| formula | symmetry | system | expt. | method | remark | average high-frequency dielectric constant | direction-averaged n(0) |
|---|---|---|---|---|---|---|---|
| IGZO (InGaZnO4) | #160 | -3% uniaxial strain along [11-20] | unstrained InGaZnO4 (phase not stated): electronic permittivity 3.6 | DFT (PBEsol) | doubtful | 4.607 | 2.146 |